DFT results

Within WC, CaLaZn [I4mm, #107] is found to have an electronic density of states near the Fermi level (within about 0.2 eV) of 0.843 states/eV per atom and an average Fermi velocity of 2.841 10⁵ m/s.
Within DFT-r2SCAN, the (100) surface of PtPb2 [I4/mcm] (13.9 Å film) is found to have an electronic density of states near the Fermi level (within about 0.2 eV) of 0.449 states/eV per atom.
Within DFT-HSE06, a (1 1 0)-oriented Sr₂Ir surface [Fm-3m, #225] (12.6 Å thick film) is found to have an electronic density of states near the Fermi level (within about 0.2 eV) of 0.765 states/eV per atom.
Within r2SCAN+rVV10, a (1 0 0)-oriented LaFeCN surface [P4/nmm, #129] (3.6 Å thick film) (remark: doubtful) is found to have an electronic density of states near the Fermi level (within about 0.2 eV) of 0.337 states/eV per atom.
Within DFT-r2SCAN, the (11-20) surface of Co2Ni2InSb [P-6m2] (6.4 Å film) (remark: not the ground state) is found to have an electronic density of states near the Fermi level (within about 0.2 eV) of 0.644 states/eV per atom, a spin polarization near the Fermi level of -36.09 % and a maximum atom-resolved spin moment of 2.050 Bohr magnetons.
A (110) film of PdAu8 (about 12 Å thick ({100} on the underlying cubic axes)) was studied in DFT-HSE06 (remark: doubtful), where its electronic density of states near the Fermi level (within about 0.2 eV) equals 0.201 states/eV per atom.
Within optPBE-vdW, the (110) surface of RuIrO4 [I41md] (6.7 Å film) is found to have an electronic density of states near the Fermi level (within about 0.2 eV) of 0.801 states/eV per atom.
Within TM, Ti₂PdNi₂ [P4/mbm, #127] is found to have an electronic density of states near the Fermi level (within about 0.2 eV) of 0.573 states/eV per atom.
Within r2SCAN+rVV10, a 2D form of Mn₂Ga₂Se₅ [P-3m1, #164] (1-layer) (remark: not the ground state) is found to have an electronic density of states near the Fermi level (within about 0.2 eV) of 0.053 states/eV per atom and a maximum atom-resolved spin moment of 4.524 Bohr magnetons.
Within HSE12s, a (1 1 0)-oriented RhCoZnAl surface [F-43m, #216] (4.1 Å thick film) is found to have an electronic density of states near the Fermi level (within about 0.2 eV) of 0.408 states/eV per atom, a spin polarization near the Fermi level of 7.49 % and a maximum atom-resolved spin moment of 1.982 Bohr magnetons.
The (110) surface of HfZrAg [I4mm] (6.8 Å film) was studied in DFT-r2SCAN, where its electronic density of states near the Fermi level (within about 0.2 eV) equals 1.431 states/eV per atom.
Within DFT-PBEsol, a (1 1 0)-oriented Ti₂MoAl surface [P4/mmm, #123] (13.7 Å thick film) is found to have an electronic density of states near the Fermi level (within about 0.2 eV) of 0.957 states/eV per atom.